compound  space group  case  functional  remark  result
In5BAs6  Pm, #6  (001)-plane biaxial strain: -1%  DFT (r2SCAN)  -  volume per atom 25.4 Å³ per atom
copper tin antimonide CuSn6Sb2  P-62m, #189  -  SG4  -  calculated band-gap energy 0.00 eV
ZnIn3AsSe4  P1, #1  P1 chemical order, 50% hetero-pairs  GW (G0W0@r2SCAN)  -  calculated band-gap energy 1.75 eV
In2GaSe2S  P3m1, #156  pressurized to 1.5 GPa  r2SCAN50  -  calculated band-gap energy 3.52 eV
hafnium zirconium molybdenum germanide HfZr3Mo2Ge4  Amm2, #38  -  OFR2  -  density of states within about 0.2 eV of the Fermi energy 0.322 states/eV per atom
LuAu2 intermetallic  P6/mmm, #191  uniaxial strain ∥ [0001]: +2.4%  vdW-DF-cx  without LO-TO splitting  top zone-centre optical mode 169 1/cm
Sc4PtCu2Ga intermetallic  R-3m, #166  -  PET-OMat-S (machine-learned potential)  -  arithmetic mean of the Voigt and Reuss shear moduli 41.06 GPa; E_Hill 107.9 GPa; stiffness matrix element C11 161.3 GPa; stiffness matrix element C12 72.78 GPa; stiffness matrix element C13 56.99 GPa; stiffness matrix element C33 173.8 GPa
indium monobromide (InBr)  Cmcm, #63  -  DFT-PBEsol  without LO-TO splitting  top zone-centre optical mode 102 1/cm
PtPd2Cu9 intermetallic  P4/mmm, #123  -  MACE-MPA-0 (machine-learned potential)  -  volume per atom 12.9 Å³ per atom
CsNaVF2Br4  I-4m2, #119  -  hybrid DFT (HSE06)  -  ΔHf -1.97 eV per atom
Hf2NbAl intermetallic  Cmcm, #63  -  MACE-MPA-0 (machine-learned potential)  -  incompressibility 140 GPa
InPbTeF  P4/nmm  -  SevenNet-l3i5 (machine-learned potential)  -  wavenumber of the lowest-lying optical phonon at the Brillouin zone centre (negative if imaginary) -27.78 1/cm